| Crystal | System | Theory | Result |
|---|---|---|---|
| Nb_4 on clean TiN(100) | lowest-energy flat-lying configuration | r²SCAN+rVV10 | shortest Nb-Nb distance in the cluster 2.52 Å; shortest distance to a surface N atom 2.04 Å; overall charge state of the cluster from Bader charge analysis 0.69 e; net Hirshfeld spin moment of the cluster 1.6 μ_B; cluster–substrate binding energy excluding the relaxation of the detached cluster (positive = bound) 10.58 eV |
| niobium cluster containing 5 atoms, supported on tungsten(110) | energetically best mounded or standing shape | r²SCAN+rVV10 | shortest Nb-Nb distance in the cluster 2.40 Å; shortest distance to a surface W atom 2.47 Å; overall charge state of the cluster from Bader charge analysis 1.31 e; net Hirshfeld spin moment of the cluster 0.0 μ_B; cluster–substrate binding energy excluding the relaxation of the detached cluster (positive = bound) 19.67 eV |
| a 6-atom Nb cluster on monolayer MoS2 | lowest flat-lying form | r²SCAN+rVV10 | shortest Nb-Nb distance in the cluster 2.88 Å; shortest distance to a surface S atom 2.32 Å; overall charge state of the cluster from Bader charge analysis 4.81 e; net Hirshfeld spin moment of the cluster 0.1 μ_B; cluster–substrate binding energy excluding the relaxation of the detached cluster (positive = bound) 12.21 eV |
| a 6-atom Nb cluster on monolayer h-BN | lowest heaped or upright form | r²SCAN+rVV10 | shortest Nb-Nb distance in the cluster 2.26 Å; shortest distance to a surface N atom 2.34 Å; overall charge state of the cluster from Bader charge analysis 1.10 e; net Hirshfeld spin moment of the cluster 0.0 μ_B; cluster–substrate binding energy excluding the relaxation of the detached cluster (positive = bound) 2.51 eV |